First-principles data

r2SCAN gives Al₂GaHf (P4/mmm) a calculated band-gap energy of 0.00 eV.

r2SCAN gives Tl2ScGaSe4 (P2/m) a calculated band-gap energy of 0.40 eV.

HSE06 gives Nd3AsTe3 (I4132) (remark: 4f levels left out) a calculated band-gap energy of 0.46 eV.

PBE0 gives Zr7Sn16TcO47F (Cm) a calculated band-gap energy of 3.24 eV.

r2SCAN gives Sn₂Ba₅O₉ (I4/mmm) a calculated band-gap energy of 3.22 eV.

DD-r2SCANH with spin-orbit coupling predicts that Al₃BaLiN₄ (I4/m) has a calculated band-gap energy of 3.98 eV.

HSE06 gives As₂Te₂S (R3̄m) a calculated band-gap energy of 1.02 eV.

r2SCAN+rVV10 predicts that MgAs₂O₆ (P4₂/mnm) has a calculated band-gap energy of 1.55 eV.